Calculated properties

ωB97X-D3(BJ) predicts that the product complex of the gas-phase protolysis MoHCp(CO)3 + N2H4 → MoH(NH2NH)(CO)3 + CpH (spin singlet) has a scissile Mo–C bond distance of 2.67 angstrom, a Mayer bond order of the Mo–C bond broken in the reaction of 0.55, a scissile H–N bond distance of 2.50 angstrom, a Mayer bond order of the H–N bond broken in the reaction of 0.00, a Mo-N internuclear distance for the bond formed in going from reactants to products of 2.12 angstrom and a Mayer bond order of the Mo–N bond formed in the reaction of 1.19.

ωB97X-D3(BJ) gives the gas-phase silylation MoHCp(CO)3 + SiH4 → MoH(SiH3)(CO)3 + CpH a length of the reacting Mo–C bond in the first reactant of 2.31 angstrom, a Mo-C Mayer BO (reacting bond, reactant 1) of 1.96, a Hirshfeld charge of Mo in the first reactant of 0.30 e, a second reactant's reacting H–Si bond length of 1.48 angstrom and a Mayer bond order in reactant 2 of the H–Si bond involved in the reaction of 0.96.